DFT results

| formula | case | functional | remark | total energy with the impurity replacing Si in the interior of Si minus that with it at the main interface site [eV] | ΔE (substituting for Si in Si atomic layer 3, relative to the main interface site) [eV] | solute energy relative to the main interface site (substituted for Si, second atomic layer on the WSi2 side) [eV] | energy for Si-site substitution in the WSi2 interior with respect to the main interfacial site [eV] |
|---|---|---|---|---|---|---|---|
| interfacial aluminum impurity on silicon lattice sites, WSi2(110) on Si(111) | 1.95×10¹⁴/cm² | HSE06 | the contact is strongly strained; an idealized interface; the same calculation in r2SCAN failed its lab check | 1.45 | 1.12 | 0.00 | 0.42 |